Computed values

Ba<sub>2</sub>ZrCrO<sub>6</sub> in Fm-3m, cubic was studied in DFT-PBEsol, where its DOS near E<sub>F</sub> (about ±0.4 eV) equals 0.316 states/eV per atom, its spin polarization near the Fermi level equals 99.92 % and its largest local spin magnetic moment μ<sub>spin</sub> equals 1.694 μB.
Within r²SCAN+D3(BJ), VSn2Se6 in R-3 (remark: not the ground state; doubtful) is found to have a heat of formation of -0.49 eV/atom.
Within HSEsol, Fe4Si2Tm in P42/mnm, tetragonal is found to have a net magnetic moment μ of 1.72 μB/atom.
Within PET-OMat-S (machine-learned potential), a neutral vacant Sr site (VSr) (9-fold site) in Sr<sub>3</sub>Pd<sub>2</sub>As<sub>3</sub> in P2<sub>1</sub>/m, monoclinic (32 atoms per supercell, pure elements as reference) is found to have a ΔE<sub>f</sub> of 2.92 eV.